Within r2SCAN, Zn3Ga8 [Pm-3m] is found to have a number of 3d electrons per zinc atom in filled states of 9.9, a centroid of the occupied Zn 3d PDOS (E_F = 0) of -7.99 eV, a number of 4s electrons per gallium atom in filled states of 1.3, a centroid of the occupied Ga 4s PDOS (E_F = 0) of -6.11 eV, a number of 4p electrons per gallium atom in filled states of 2.2 and a centroid of the occupied Ga 4p PDOS (E_F = 0) of -3.75 eV.

Within r²SCAN+U, Cu2La2O5 [C2/m] is found to have a number of 5d electrons per lanthanum atom in filled states of 1.2, an occupied La 5d band centre relative to the VBM of -2.70 eV, a number of 4f electrons per lanthanum atom in filled states of 0.2, an occupied La 4f band centre relative to the VBM of -1.62 eV, a number of 3d electrons per copper atom in filled states of 9.2 and an occupied Cu 3d band centre relative to the VBM of -3.74 eV.

Ba3SrBr8 [I4/mmm] was studied in r²SCAN+rVV10, where its electron band mass equals 0.71 m0.

B6CoY2 [Pbam] was studied in r2SCAN, where its maximum integrated spin magnetization within an atomic sphere equals 1.31 μB and its E(best non-AM order) − E(best AM order) equals -15 meV per magnetic atom.

Cu2Zr [P6/mmm] was studied in r2SCAN, where its average volume per atom equals 15 Å³ per atom.

Within r²SCAN+rVV10, Ba3LaS4 [Cmmm] is found to have a centroid of the occupied S 3p PDOS (E_F = 0) of -3.88 eV.

Within r²SCAN+U+rVV10, Cl8CrNa2Tl [P2/m] is found to have an electron band mass of 0.72 m0.

AlH2KMg3O12Si3 [P1] was studied in r2SCAN, where its number of 3p electrons per potassium atom in filled states equals 6.0, its occupied K 3p band centre relative to the VBM equals -11.36 eV, its number of 3p electrons per aluminum atom in filled states equals 0.7, its occupied Al 3p band centre relative to the VBM equals -2.87 eV, its number of 1s electrons per hydrogen atom in filled states equals 0.3 and its occupied H 1s band centre relative to the VBM equals -5.38 eV.